{"compound": "trigonal MnCdMgF6", "space_group": "P-31c, no. 163", "method": "r2SCAN+U", "net magnetic moment [μB per atom]": 0.00}
{"compound": "tetragonal AuCuTi2", "space_group": "P4/mmm, no. 123", "method": "r²SCAN", "net magnetic moment [μB per atom]": 0.00}
{"compound": "trigonal MnNaCsCl6", "space_group": "P312, no. 149", "method": "r2SCAN+U+rVV10", "net magnetic moment [μB per atom]": 0.33}
{"compound": "orthorhombic MnBa2Te3", "space_group": "Pnma, no. 62", "method": "r2SCAN+rVV10", "net magnetic moment [μB per atom]": 0.00}
{"compound": "monoclinic CoNi2Te3", "space_group": "P21/m, no. 11", "method": "r2SCAN+rVV10", "net magnetic moment [μB per atom]": 0.27}
{"compound": "orthorhombic PtPdNi2", "space_group": "Pmmm, no. 47", "method": "r²SCAN", "net magnetic moment [μB per atom]": 0.62}
{"compound": "Co3Ni", "space_group": "R-3m", "method": "r²SCAN", "net magnetic moment [μB per atom]": 1.55}
{"compound": "monoclinic PaTl2I2Br4", "space_group": "C2/m, no. 12", "method": "r2SCAN+rVV10", "net magnetic moment [μB per atom]": 0.11}
{"compound": "orthorhombic Cu3Zr3Hf2", "space_group": "Immm, no. 71", "method": "r²SCAN", "net magnetic moment [μB per atom]": 0.22}
{"compound": "In2CrPuO8", "space_group": "Cmmm", "method": "r2SCAN+U", "net magnetic moment [μB per atom]": 0.33}
{"compound": "tetragonal Rh4FeV4", "space_group": "I4/mmm, no. 139", "method": "r²SCAN", "net magnetic moment [μB per atom]": 0.08}
{"compound": "monoclinic Co2TeO3", "space_group": "C2/c, no. 15", "method": "r2SCAN+U", "net magnetic moment [μB per atom]": 0.00}